Computed values

Within r2SCAN+rVV10, the reaction GaCl3(g) + H* → GaCl2* + HCl(g) (exchange with a surface group; the two bonds swap partners) at a surface Ge atom next to Si on H-covered Si(001)-2×1 (2.36 nm² cell) is found to have a d(Ga–Ge) at the TS (bond formed) of 2.54 Å, a d(Cl–H) at the TS (bond formed) of 1.62 Å, a R(Ge-H) in the transition-state geometry, bond broken of 1.92 Å, a R(Ga-Cl) in the transition-state geometry, bond broken of 2.38 Å and a minimum possible magnitude of the imaginary frequency at the saddle point of 780 cm-1.